First-principles data

- Hf3SnO8 (P1): r²SCAN, of the electrons alone, at long wavelengths n_max − n_min 0.083, refraction index 2.112
- NiTeO3 (Pnma): HSE06, on the structure from r²SCAN+U, of the electrons alone, at long wavelengths n_max − n_min 0.156, refraction index 2.244
- orthorhombic ZrCa2O4 (Pbam): HSE06, of the electrons alone, at long wavelengths n_max − n_min 0.083, refraction index 1.900
- cubic NiMg3O4 (Pm-3m): HSE06, on the structure from r²SCAN+U, of the electrons alone, at long wavelengths n_max − n_min 0.000, refraction index 1.882
- rhombohedral Hf3Pb4TeO13 (R3m): r²SCAN, of the electrons alone, at long wavelengths n_max − n_min 0.014, refraction index 2.273
- fergusonite erbium niobate: r²SCAN, of the electrons alone, at long wavelengths n_max − n_min 0.115, refraction index 2.124
- monoclinic lanthanum calcium oxyborate (Cm): r²SCAN, of the electrons alone, at long wavelengths n_max − n_min 0.033, refraction index 1.747
- monoclinic calcium metavanadate (C2/m): r²SCAN, of the electrons alone, at long wavelengths n_max − n_min 0.249, refraction index 1.935